[DFT-PBEsol] hexagonal Al5C3N (P6_3mc), +1% axial strain along [11-20] at fixed cross-section: min. optical phonon freq. at Γ (imag. as negative) = 80.37 cm-1, one-third of the trace of the high-frequency dielectric tensor = 7.308, mean long-wavelength refractive index = 2.703
[DFT-PBEsol] La2Cu2GeZn (P-6m2): min. optical phonon freq. at Γ (imag. as negative) = 17.14 cm-1
[DFT-r2SCAN] orthorhombic NbRh5 (Cmmm), biaxial ε∥ = -1.2%, (001) plane: min. optical phonon freq. at Γ (imag. as negative) = 144.9 cm-1
[DFT-PBEsol] tetragonal Sc2ZnIn (P4/mmm), +4.5% [100]/[001] shear strain: min. optical phonon freq. at Γ (imag. as negative) = 107.2 cm-1
[DFT-r2SCAN] orthorhombic Mo2Pd5Ir (Amm2), +2.25% [100]/[001] shear strain: min. optical phonon freq. at Γ (imag. as negative) = 69.43 cm-1
[PET-OMat-S (machine-learned potential)] tetragonal CaWO4 (I4_1/a), at 12 GPa: min. optical phonon freq. at Γ (imag. as negative) = 43.76 cm-1
[r²SCAN+D3(BJ)] N (C2/c): min. optical phonon freq. at Γ (imag. as negative) = 54.85 cm-1
[HSEsol] alpha-ThSi2-type LaGe2 (I4_1/amd), [001] axis strained uniaxially by +1.5%: min. optical phonon freq. at Γ (imag. as negative) = 61.72 cm-1
[r²SCAN+D3(BJ)] rhombohedral BSe (R-3m), +1.6% biaxial strain in (0001), no Poisson relaxation: min. optical phonon freq. at Γ (imag. as negative) = 131.7 cm-1
[rVV10] monoclinic As4S5 (P2_1), with the lattice vectors of P4S5: min. optical phonon freq. at Γ (imag. as negative) = 34.41 cm-1
[r²SCAN+D3(BJ)] Al2SiO5 (Cmcm), on the lattice of Al2TiO5: min. optical phonon freq. at Γ (imag. as negative) = 117.3 cm-1, one-third of the trace of the high-frequency dielectric tensor = 3.036, mean long-wavelength refractive index = 1.742; vs measured: unstrained Al2SiO5 (sillimanite, Pnma): refractive index 1.65 (average over directions)
[SevenNet-0 (machine-learned potential)] Cd2Cu2SiGe (P-6m2) (remark: doubtful: it relaxed to a cell whose proportions differ from the given one's by over 8%): min. optical phonon freq. at Γ (imag. as negative) = -80.48 cm-1
[PET-OMat-S (machine-learned potential)] monoclinic Na6H4IBr (C2/m): min. optical phonon freq. at Γ (imag. as negative) = 48.79 cm-1
[PET-MAD-S 1.6 (machine-learned potential)] hexagonal MgSn5 (P-62m): min. optical phonon freq. at Γ (imag. as negative) = -30.29 cm-1
[PET-OMat-S (machine-learned potential)] rhombohedral Cd4ZnSeTe4 (R3m): min. optical phonon freq. at Γ (imag. as negative) = 21.39 cm-1, Tr(κL)/3 at 300 K = 3.843 W m⁻¹ K⁻¹, κL (⊥ c, 300 K) = 3.977 W m⁻¹ K⁻¹, c-axis κ_lat at 300 K = 3.575 W m⁻¹ K⁻¹, average lattice thermal conductivity of the isotopically pure crystal at 300 K = 3.897 W m⁻¹ K⁻¹
[DFT-HSE06] antiperovskite Cr3PtN (remark: not the ground state; doubtful): min. optical phonon freq. at Γ (imag. as negative) = 100.6 cm-1